Computed values

formula; symmetry; system; theory; remark; result
rutile TiO2; P42/mnm; Re on Ti's site, net spin 0 μB at charge +3 and 1 μB at charge +2; DFT-HSE06; "depends on the cell's size; from an extrapolated curve; such barriers missed their lab check, and real ones can be far lower"; classical capture barrier from the configuration-coordinate curves (electron capture at charge +3) 0.08 eV
HfZrO4; Pc; vacancy of O next to a vacancy of Zr, on the O site with 2 Hf + 1 Zr neighbours at a mean 2.11 Å, net spin 1 μB at charge +1 and 0 μB at charge 0, in a metastable form at charge 0; DFT-r2SCAN; "the host also self-traps holes; from an extrapolated curve; such barriers missed their lab check, and real ones can be far lower"; "classical capture barrier from the configuration-coordinate curves (hole capture at charge 0) 0.03 eV; Marcus capture barrier (hole capture at charge 0) 0.05 eV"